First-principles data

ordered Ta₀.₅Nb₀.₅Ru₃ in I4/mmm, V_{Nb}× center, 32-atom cell by MS0 => near-Fermi-level density of states (DOS, window half-width ≈ 0.4 eV) 1.118 states/eV per atom
MgMoFe4 in F-43m by r²SCAN (remark: doubtful) => near-Fermi-level density of states (DOS, window half-width ≈ 0.4 eV) 0.652 states/eV per atom, degree of spin polarisation around EF 21.04 %, maximum site-projected spin moment 2.497 μ_B
ordered Mo₀.₇₅W₀.₂₅ in Fm-3m by GGA-PBEsol => ΘD (elastic) 429.5 K
orthorhombic SiAs2 in Pbam by GW (G0W0 from r²SCAN) => calculated smallest direct gap 1.803 eV
Nb₂Co₃Cu in R-3m, V_{Co}× center, 24-atom cell, from the pure elements by GGA-PBEsol => formation enthalpy 2.07 eV
In₃Ga₃P₂Sb₂As₂ in C2 by GGA-PBEsol => ΔH_mix relative to In₃Ga₃P₂Sb₄ (C222) and In₃Ga₃P₂As₄ (C222) 5.990 meV/atom
InGaAl4P6 in P3m1, neutral In-on-P antisite (site 5 of 6), 36-atom cell by r²SCAN (remark: doubtful: the moment doesn't fit the electron count, so bands are partly filled on this k-mesh) => calculated largest eigenvalue gap in the neighborhood of the Fermi level 0.389 eV, calculated HOMO-LUMO gap 0.000 eV
HfTa₂Nb₃C₆ in P3m1, V_{Ta}× center (site 2 of 2), 48-atom cell, from the pure elements by rev-vdW-DF2 (remark: doubtful: it includes the strain energy of another functional's geometry) => formation enthalpy 4.98 eV
(110) ordered Hf₂.₅Ti₀.₅Rh₂ surface in P4/mmm, 9.2 Å film by r²SCAN => surface energy σ 1.68 J m-2
(101) MnCo₃Al₂ surface in P4/mmm, 10.7 Å film by GGA-PBEsol => surface energy σ 2.97 J m-2
ordered Hg₀.₆₂₅Zn₀.₃₇₅Te in P1, Zn_{Te}× center (site 4 of 8), 32-atom cell, from the pure elements by HSE (remark: doubtful: it includes the strain energy of another functional's geometry) => formation enthalpy 2.74 eV
InCdBr3 in Pnma, S substituting for Br (2-fold site), 1 in 24 by revPBE0 => calculated largest eigenvalue gap in the neighborhood of the Fermi level 2.055 eV, calculated HOMO-LUMO gap 2.055 eV, net magnetic moment of the simulation cell (spin only) 1 μ_B, maximum site-projected spin moment 0.372 μ_B
CaV2O5 in P21/m by GGA-PBEsol (remark: doubtful: it relaxed to a cell whose proportions differ from the given one's by over 8%) => maximum site-projected spin moment 0.691 μ_B
CaY2Pd in P4/mmm by HSE => near-Fermi-level density of states (DOS, window half-width ≈ 0.2 eV) 0.720 states/eV per atom
(001) Ti₄C₂O surface in C2/m, 4.6 Å film by optB88-vdW => workfunction 4.42 eV
HfTiMoNi in P4mm by rev-vdW-DF2 => near-Fermi-level density of states (DOS, window half-width ≈ 0.2 eV) 0.875 states/eV per atom, Fermi velocity averaged over the Fermi surface 3.232 10⁵ m/s
ordered Sr₀.₅Ca₀.₅Mg₂O₃ in C2/m by mBEEF => E_f -2.93 eV/atom
LaRuSi₂ in P2₁/m by HSE => near-Fermi-level density of states (DOS, window half-width ≈ 0.2 eV) 0.317 states/eV per atom
ordered inverse spinel zinc orthotitanate, Mn_{Zn} center (4-fold site), 1 in 8 by HSE => calculated largest eigenvalue gap in the neighborhood of the Fermi level 3.505 eV, calculated HOMO-LUMO gap 3.505 eV, net magnetic moment of the simulation cell (spin only) 5 μ_B, maximum site-projected spin moment 4.257 μ_B; vs experiment: undoped Zn2TiO4 (cubic inverse spinel, Fd-3m): optical gap = 3.44 eV (direct Tauc plot, phase assigned within multiphase powder, diffuse reflectance Tauc plot)
Ta₂TiCr₃P₃ in Amm2 by HSE => near-Fermi-level density of states (DOS, window half-width ≈ 0.4 eV) 0.215 states/eV per atom
Ti₂PdSiGe in Pmc2₁ by optB88-vdW (remark: doubtful: it includes the strain energy of another functional's geometry) => E_f -0.59 eV/atom
(010) CaMg₅Sn₆ surface in C2/m, 7.2 Å film by HSE => workfunction 4.03 eV
ordered Mg₀.₅Cd₀.₅S₀.₇₅Te₀.₂₅ in R3m, V_{S}× center (next to 3 Cd and 1 Mg), 32-atom cell by r²SCAN => average displacement of first-nearest-neighbor atoms away from the defect site -0.246 Å, largest displacement magnitude among host-lattice atoms 0.279 Å
TaNbVC₂ in R3m, B_{C} center (next to 3 Ta and 3 V), 1 in 14 by HSE => near-Fermi-level density of states (DOS, window half-width ≈ 0.4 eV) 0.286 states/eV per atom